First-principles data

Formula; Case; Method; Remark; Transition level above valence band of 4H-SiC (-1/-2) [eV]; Transition level above valence band of 4H-SiC (-2/-3) [eV]
vacancy on the Si site near the SiO2-on-4H-SiC(11-20) interface; in 4H-SiC, 6.8 Å from interface 1, site coordinated by 4 C; DFT-r2SCAN; "one site in one model; the same calculation in HSE06 missed its lab check"; 2.10; 2.50